First-principles data

| crystal | space group | system | method | calculated band-gap energy [eV] |
|---|---|---|---|---|
| (110)-oriented half-Heusler TiIrAs surface | F-43m, No. 216 | 6.2 Å thick film | vdW-DF3-opt1 | 0.00 |
| (11-20)-oriented trigonal Zr₃NbGa₂C₂ surface | P3m1, No. 156 | 8.1 Å thick film | DFT-HSE06 | 0.00 |
| (11-20)-oriented trigonal CaAg₂Se₂ surface | P-3m1, No. 164 | 6.4 Å thick film | GW (G0W0@PBEsol) | 2.14 |
| (001)-oriented orthorhombic YGeBi surface | Cmcm, No. 63 | 12.4 Å thick film | vdW-DF3-opt2 | 0.00 |